Calculated properties

According to revPBE0+SOC, Ba2Ca4HfO8 (I4/mmm) (remark: doubtful: the cell and its end members may not have kept one structure) has an energy of mixing ΔE$_{mix}$ (reference states: Ba$_{6}$HfO$_{8}$ and Ca$_{6}$HfO$_{8}$, both in space group Fm$\bar{3}$m) of 134.4 meV/atom.